{"formula": "amorphous SiO₂ surface bearing 4.1 OH groups per nm²", "case": "reaction O-H* + HfCl4 → O-HfCl3* + HCl at a full inhibitor layer of 1,3-dimethylimidazol-2-ylidene (bound by IMe + H* → C5H9N2*; 0.7 per nm²), lateral cell area 1.45 nm², under 10 Pa of gas", "xc": "transition-state theory on HSE06-D3(BJ)//r2SCAN+rVV10", "remark": "not checked against measurements; one patch of a glass that a learned potential made; the slab has a lower form; with estimated vibrations", "Arrhenius activation energy for reaction from the adsorbed state (250 °C) [eV]": 0.86, "log10 of the first-order rate constant for reaction of the adsorbed species, in s⁻¹, at 250 °C": 4.8, "log10 of the reverse rate constant in s⁻¹ at 250 °C": 8.8, "Arrhenius activation energy for desorption of the gaseous product at 250 °C [eV]": 0.34, "log10 of the first-order rate constant for desorption of the gaseous product in s⁻¹ at 250 °C": 12.4, "log10 of the reaction probability per impingement at T = 250 °C": 0.0}
{"formula": "amorphous Si3N4 with 4.3 NH2 and 4.3 NH per nm²", "case": "reaction [C5H7O2]* + RuO4 → [C5H7O2]O2RuO2* at a full inhibitor layer of acetylacetone (enol) (bound by Hacac + NH2* → C5H7O2* + NH3; 3.4 per nm²), less one molecule per cell,, 1.16 nm² cell, gas at 10 Pa", "xc": "transition-state theory on HSE06-D3(BJ)//r2SCAN+rVV10", "remark": "not checked against measurements; an unconfirmed saddle; its edge-sharing tetrahedra may be unusually reactive; one patch of a glass that a learned potential made; the slab has a lower form; with estimated vibrations", "Arrhenius activation energy for reaction from the adsorbed state (250 °C) [eV]": 0.22, "log10 of the first-order rate constant for reaction of the adsorbed species, in s⁻¹, at 250 °C": 9.5, "log10 of the reverse rate constant in s⁻¹ at 250 °C": -8.7, "log10(r_fwd / s⁻¹) per site at 250 °C, reverse reaction neglected": 2.0}